Calculated properties

Compound, Space group, Theory, Volume per atom [Å^3/atom]
SrIn₂Pb₄, "P1̄, triclinic", r2SCAN, 31
Hf₆In₃C₄, "P6̄m2, hexagonal", r2SCAN, 17
NaBiS₂, "C2/c, monoclinic", r2SCAN, 24
Zr₂Tl₂C, "P3̄m1, trigonal", r2SCAN, 20